{"compound": "GeSi2", "space_group": "No. 8", "system": "Ga dopant on a Si site (site 8 of 8), substitution level 1/16", "method": "PBEsol", "unit-cell parameter a [Å]": 20.35, "length of lattice vector b [Å]": 3.907, "cell length c [Å]": 6.772, "⟨d_NN⟩ (dopant site, 4-fold coordination) [Å]": 2.407, "ΔV_atom/V_atom [%]": 0.712}
{"compound": "InGaSeTe", "space_group": "No. 156", "system": "two-dimensional crystal, 1-layer", "method": "PBEsol+D3(BJ)", "remark": "doubtful", "ionization potential [eV]": 5.1}
{"compound": "(10-10)-oriented layered hexagonal aluminium nitride surface", "system": "8.6 Å thick film", "method": "HSE06@PBE", "ionization potential [eV]": 5.6, "experimental value": "AlN (P63mc): ionisation energy 9.5 eV (air-exposed epitaxial film, unchanged after sputter and anneal, synchrotron ARUPS)"}
{"compound": "hexagonal La2O3", "space_group": "P-3m1", "system": "neutral O vacancy (4-fold site), 30-atom cell, La-rich", "method": "PBE", "remark": "doubtful: it includes the strain energy of another functional's geometry", "E_form [eV]": 0.8}